First-principles data

formula	method	remark	bond dissociation energy at 0 K [eV]
gas-phase dissociation GeMeCl2 → GeMeCl + Cl	PBE0-D3(BJ)//ωB97X-D3(BJ)	not checked against measurements	2.72
gas-phase dissociation SiMeF2 → SiMeF + F	B2GP-PLYP-D3(BJ)//ωB97X-D3(BJ)	not checked against measurements	5.22
gas-phase dissociation ZnEt(NHtBu) → ZnEt + NHtBu	r²SCAN-D4//ωB97X-D3(BJ)	not checked against measurements	3.11
Ru(PH₃)(g) dissociating to Ru(g) and PH₃(g)	B2GP-PLYP-D3(BJ)//ωB97X-D3(BJ)	not checked against measurements; a species has a lower, rearranged form; an atom's spin-orbit lowering may be too small	1.24